Simulation summary

According to r2SCAN+rVV10, planar-constrained hexagonal h-ZnO with 4.17% of the cations replaced by Na and 4.17% by Al (unstressed, disorder represented by a single Zn44Na2Al2O48 quasirandom cell) (remark: not checked against measurements) has an energy relative to the wurtzite phase of 95.5 meV per formula unit.
According to LDA, cubic rocksalt (B1) AlN with strontium and titanium substituting 4.17% and 4.17% of the cations, respectively (unstressed, disorder represented by a single Al44Sr2Ti2N48 quasirandom cell) (remark: the same calculation in r2SCAN+rVV10 missed its lab check) has an energy relative to the wurtzite phase of 247.3 meV per formula unit.
According to PBEsol, Sr/Si co-doped zinc-blende AlN (12.5% Sr and 12.5% Si, as fractions of cation sites) (unstressed, disorder represented by a single Al36Sr6Si6N48 quasirandom cell) (remark: not checked against measurements) has an energy relative to the wurtzite phase of 27.0 meV per formula unit.
At the PBEsol level, planar-constrained hexagonal h-GaN with 16.7% of the cations replaced by Ca and 8.33% by Nb (unstressed, disorder represented by a single Ga36Ca8Nb4N48 quasirandom cell) (remark: not checked against measurements) shows an energy relative to the wurtzite phase of 294.0 meV per formula unit.
At the HSE06 on r2SCAN+rVV10 geometries level, cubic rocksalt (B1) AlN with lithium and hafnium substituting 12.5% and 25% of the cations, respectively (unstressed, disorder represented by a single Al30Hf12Li6N48 quasirandom cell) (remark: the same calculation in r2SCAN+rVV10 missed its lab check) shows an energy relative to the wurtzite phase of 74.3 meV per formula unit.
According to PBEsol, Ga/Gd co-doped zinc-blende AlN (16.7% Ga and 16.7% Gd, as fractions of cation sites) (unstressed, disorder represented by a single Al32Ga8Gd8N48 quasirandom cell) (remark: not checked against measurements; sensitive to the k-mesh or electronic state) has an energy relative to the wurtzite phase of 41.8 meV per formula unit.
At the LDA level, cubic rocksalt (B1) AlN with strontium and titanium substituting 12.5% and 12.5% of the cations, respectively (unstressed, disorder represented by a single Al36Sr6Ti6N48 quasirandom cell) (remark: the same calculation in r2SCAN+rVV10 missed its lab check) shows an energy relative to the wurtzite phase of 267.8 meV per formula unit.
At the r2SCAN+rVV10 level, layered hexagonal (held flat) AlN with P on 4.17% of the anion sites (stress-free, Al48P2N46 cell) (remark: not checked against measurements) shows an energy relative to the wurtzite phase of 291.7 meV per formula unit.
According to HSE06 on r2SCAN+rVV10 geometries, zinc blende Al0.75Sc0.25N with Ca on 8.33% of the cation sites and Hf on 8.33% of the cation sites (stress-free, one quasi-random Al28Sc12Hf4Ca4N48 cell) (remark: not checked against measurements) has an energy relative to the wurtzite phase of 130.8 meV per formula unit.
According to r2SCAN+rVV10, Si/C co-substituted zinc-blende AlN with cation-site Si and anion-site C fractions of 8.33% and 8.33% respectively (unstressed, disorder represented by a single Al44Si4C4N44 quasirandom cell) (remark: not checked against measurements) has an energy relative to the wurtzite phase of 34.4 meV per formula unit.
According to r2SCAN+rVV10, cubic rocksalt (B1) AlN with strontium and zirconium substituting 8.33% and 8.33% of the cations, respectively (unstressed, disorder represented by a single Al40Sr4Zr4N48 quasirandom cell) (remark: this method missed its lab check) has an energy relative to the wurtzite phase of 385.2 meV per formula unit.
At the HSE06 on r2SCAN+rVV10 geometries level, zinc blende GaN with Li on 8.33% of the cation sites and Zr on 16.7% of the cation sites (stress-free, one quasi-random Ga36Zr8Li4N48 cell) (remark: not checked against measurements) shows an energy relative to the wurtzite phase of 86.3 meV per formula unit.
According to LDA, Mg/W co-doped zinc-blende AlN (6.25% Mg and 2.08% W, as fractions of cation sites) (unstressed, disorder represented by a single Al44Mg3WN48 quasirandom cell) (remark: not checked against measurements) has an energy relative to the wurtzite phase of 37.6 meV per formula unit.